r2SCAN+rVV10 run on amorphous SiO2 with 4.1 OH per nm², band of the symmetric C-H stretch of CH2 bonded to two C (mixed with the symmetric C-H stretch of CH3 bonded to C; one mode per cell) at the reacting site after the step O-H* + O-Si(nPr)Cl2* → (O)2Si(nPr)Cl* + HCl (earlier: Si(nPr)Cl3 binds at O-H and loses Cl as HCl), 1.5 nm² cell (remark: not checked against measurements; one small patch, and a learned potential made the glass; the product may have lower forms) finished: IR intensity per cell from the dynamic dipole normal to the surface = 20 km/mol